DFT results

Task: estimate the r²SCAN+rVV10 result for a gold atom occupying a platinum lattice site (Au_Pt) in a sheet of PtPdTe3S (substituted fraction x = 1/4).
Answer: density of states within about 0.4 eV of the Fermi level 0.433 states/eV per atom

Task: estimate the HSE06 result for P substituting for C (site 2 of 3) in Sn2Ge7C3 (Cm) (1 in 9).
Answer: density of states within about 0.4 eV of the Fermi level 0.070 states/eV per atom

Task: estimate the r²SCAN+rVV10 result for a 2D form of Hf2Zr2S5Te3.
Answer: density of states within about 0.4 eV of the Fermi level 0.135 states/eV per atom

Task: estimate the r2SCAN result for Zr substituting for Ti in TiPt5P (P4/mmm) (1 in 4).
Answer: density of states within about 0.4 eV of the Fermi level 0.536 states/eV per atom

Q: What does HISS give for a lead atom occupying an aluminum lattice site (Pb_Al) in Cu2ZnAlSe4 (I-42m) (substituted fraction x = 1/4)?
A: The density of states within about 0.4 eV of the Fermi level is 0.355 states/eV per atom.

Task: estimate the HSE06 result for a neutral Ca interstitial in CaFeB (P4/nmm) (24-atom cell).
Answer: density of states within about 0.4 eV of the Fermi level 0.338 states/eV per atom, spin polarisation near the Fermi level 0.53 %, net spin moment of the cell 9.159 μB and largest spin moment on one atom 1.435 μB

Q: What does r²SCAN+rVV10 give for a scandium atom occupying a molybdenum lattice site (Sc_Mo) in Ba2MoCrO6 (Fm-3m) (substituted fraction x = 1/4)?
A: The density of states within about 0.4 eV of the Fermi level is 0.106 states/eV per atom, the spin polarisation near the Fermi level is -69.00 %, the net spin moment of the cell is 11 μB and the largest spin moment on one atom is 2.439 μB.

Task: estimate the PBEsol result for a tin atom occupying a platinum lattice site (Sn_Pt) in Cr3PtN (Pm-3m) (Sn doping level: 14.3%) (remark: doubtful).
Answer: density of states within about 0.4 eV of the Fermi level 1.086 states/eV per atom, spin polarisation near the Fermi level 0.60 % and largest spin moment on one atom 0.791 μB

Q: What does PBEsol give for a carbon atom occupying a nitrogen lattice site (C_N) (site 1 of 4) in Hf3Ti4N7 (R-3m) (C doping level: 4.76%)?
A: The density of states within about 0.4 eV of the Fermi level is 0.355 states/eV per atom.

Q: What does MS1 give for a neutral zirconium-on-rhodium antisite defect (Zr_Rh) in Zr4RuRh (P4/mmm) (24-atom supercell)?
A: The density of states within about 0.4 eV of the Fermi level is 0.958 states/eV per atom.

Q: What does PBEsol give for La2PdAu3Ge4 (P-4m2)?
A: The density of states within about 0.4 eV of the Fermi level is 0.439 states/eV per atom.

Q: What does BEEF-vdW give for a nickel atom occupying a cobalt lattice site (Ni_Co) in ScZrRuCo (F-43m) (substituted fraction x = 1/8)?
A: The density of states within about 0.4 eV of the Fermi level is 0.506 states/eV per atom, the spin polarisation near the Fermi level is 19.20 %, the net spin moment of the cell is 2.854 μB and the largest spin moment on one atom is 0.683 μB.

Task: estimate the r2SCAN result for Zn substituting for Pd in TiPdAu6 (C2/m) (1 in 4).
Answer: density of states within about 0.4 eV of the Fermi level 0.525 states/eV per atom

Task: estimate the PBEsol result for YCu4As2 (P4_2/mnm).
Answer: density of states within about 0.4 eV of the Fermi level 0.272 states/eV per atom

Task: estimate the HSE06 result for an oxygen atom occupying a nitrogen lattice site (O_N) (site 1 of 7) in ZrTi5NbN7 (Cm) (substituted fraction x = 1/21).
Answer: density of states within about 0.4 eV of the Fermi level 0.307 states/eV per atom

Task: estimate the AM05 result for a zirconium atom occupying a titanium lattice site (Zr_Ti) in Ti3NbN4 (Pm-3m) (substituted fraction x = 1/12).
Answer: density of states within about 0.4 eV of the Fermi level 0.431 states/eV per atom

Task: estimate the PBEsol result for a neutral Ta vacancy in EuTaO4 (C2/c) (24-atom cell).
Answer: density of states within about 0.4 eV of the Fermi level 0.862 states/eV per atom, spin polarisation near the Fermi level 96.67 %, net spin moment of the cell 19 μB and largest spin moment on one atom 5.859 μB

Q: What does HISS give for a copper atom occupying a gold lattice site (Cu_Au) (8-fold site) in Y2Au3Zn4Al (C222) (substituted fraction x = 1/9)?
A: The density of states within about 0.4 eV of the Fermi level is 0.375 states/eV per atom.

Q: What does AM05 give for a germanium atom occupying a nickel lattice site (Ge_Ni) (site 4 of 4) in MnFe8Co3Ni4 (P4mm) (Ge doping level: 25%) (remark: doubtful)?
A: The density of states within about 0.4 eV of the Fermi level is 1.084 states/eV per atom, the spin polarisation near the Fermi level is -16.80 %, the net spin moment of the cell is 21.83 μB and the largest spin moment on one atom is 2.597 μB.

Task: estimate the r2SCAN result for NbTa8 (I4/mmm).
Answer: density of states within about 0.4 eV of the Fermi level 1.295 states/eV per atom

Task: estimate the PBEsol result for an antimony atom occupying a tellurium lattice site (Sb_Te) (next to 1 Ag and 3 Ga) in silver gallium ditelluride (R3m) (substituted fraction x = 1/14).
Answer: density of states within about 0.4 eV of the Fermi level 0.231 states/eV per atom

Q: What does HSE03 give for ScNi6Ge4 (P-6m2)?
A: The density of states within about 0.4 eV of the Fermi level is 0.400 states/eV per atom.

Task: estimate the PBEsol result for Zr4TiN5 (R-3m).
Answer: density of states within about 0.4 eV of the Fermi level 0.347 states/eV per atom

Task: estimate the LDA result for a molybdenum atom occupying a tantalum lattice site (Mo_Ta) (site 1 of 2) in TiTa2NbC4 (P4mm) (substituted fraction x = 1/8).
Answer: density of states within about 0.4 eV of the Fermi level 0.326 states/eV per atom

Task: estimate the r²SCAN-L result for NbSnTe2SSe (Pm).
Answer: density of states within about 0.4 eV of the Fermi level 0.355 states/eV per atom

Task: estimate the r2SCAN result for Cd substituting for Sn in HfNi6Sn (P4/mmm) (1 in 4) (remark: doubtful: the average over energy may be far from the value at the Fermi level itself, and can even change the other way).
Answer: density of states within about 0.4 eV of the Fermi level 0.697 states/eV per atom

Task: estimate the vdW-DF result for a neutral La-on-Sr antisite in SrLaTi2O6 (Pmn21) (40-atom cell).
Answer: density of states within about 0.4 eV of the Fermi level 0.346 states/eV per atom

Q: What does r²SCAN+SOC give for Pd substituting for Au in Mg4AuZn3 (R-3m) (1 in 4)?
A: The density of states within about 0.4 eV of the Fermi level is 0.286 states/eV per atom.

Q: What does HSE03 give for a neutral Fe vacancy in Nb6FeRh (Pm-3) (32-atom cell)?
A: The density of states within about 0.4 eV of the Fermi level is 0.665 states/eV per atom.

Task: estimate the PBEsol result for a neutral Ge vacancy in Sr2Pd3Ge (R-3m) (24-atom cell).
Answer: density of states within about 0.4 eV of the Fermi level 0.415 states/eV per atom

Q: What does r2SCAN give for Ta2CrFe3 (R-3m)?
A: The density of states within about 0.4 eV of the Fermi level is 0.807 states/eV per atom, the spin polarisation near the Fermi level is 32.04 % and the largest spin moment on one atom is 2.325 μB.

Q: What does r²SCAN+SOC give for LuAu4 (I4/m)?
A: The density of states within about 0.4 eV of the Fermi level is 0.253 states/eV per atom.